Computed values

Calculations on tris(cyclopentadienyl)lanthanum adsorbed on bare (100) face of TiN (surface cell area 1.16 nm²) with r²SCAN+rVV10 (remark: not checked against measurements) yield an energy change on adsorption of the intact molecule (negative if bound) of -1.31 eV.
With ωB97M-V//r²SCAN+rVV10, we obtain for the reaction O-[C6H15Si]* + Ru(EtCp)2 → O-Ru(EtCp)* + [C6H15Si]EtCp (Ru(EtCp)2 = bis(ethylcyclopentadienyl)ruthenium) at a full inhibitor layer of (tert-butyl)(dimethylamino)dimethylsilane (bound by SiMe2(tBu)(NMe2) + H* → SiC6H15* + C2H7N; 2.1 per nm²) on amorphous SiO2 with 4.1×10¹⁴ OH/cm² (surface cell area 1.45 nm²) (remark: not checked against measurements; from a constrained structure, not a true saddle; one patch of a glass that a learned potential made; the slab has a lower form) an E_TS − E(separated reactants) of 5.37 eV and an activation energy E_a referenced to the adsorbed state of 6.31 eV.